Lu2Re2Al in Cmmm by DFT-r2SCAN -> V/N 19.9 Å³/atom
Pb₅S₄I₂ in R3̄m, rhombohedral by rev-vdW-DF2 -> V/N 30.3 Å³/atom
Ru2Ir2Zn in P-3m1 by DFT-r2SCAN -> shear modulus 135 GPa, Young's modulus (Y) 352 GPa
NaMn₂F₆ in P4₂nm, tetragonal by r²SCAN+U -> formation enthalpy -2.90 eV per atom
LiNiO2 in P21/c by r²SCAN+U -> mass per unit volume 4.84 g/cm3, energy relative to competing phases 5 meV/atom [experiment: LiNiO2 (layered, R-3m): density 4.8 g/cm³ (theoretical (crystallographic) density)]
Li₂BeGe in F4̄3m, cubic by DFT-r2SCAN -> V/N 12.2 Å³/atom
Tl₂Fe₃Mo₂O₁₁ in C2, monoclinic by DFT-r2SCAN -> maximum on-site magnetic moment 3.62 μB, magnetization 0.14 T, absolute DOS spin polarization at E_F 97 %, E(lowest non-FM order) − E(FM) -141.4 meV per magnetic atom
CaPt(CN)₂ in Cmcm, orthorhombic by DFT-r2SCAN -> V/N 17.1 Å³/atom
KNbV2O8 in Pnma by r²SCAN+rVV10 -> K_0 33 GPa
Sr₂MgZrO₅ in Ima2, orthorhombic by DFT-r2SCAN -> formation enthalpy -3.25 eV per atom
Cs2NaPbF6 in Fm-3m by DFT-r2SCAN -> V/N 18.9 Å³/atom
Zr₃Bi in I4̄, tetragonal by DFT-PBE -> magnetic moment 0.00 μB/atom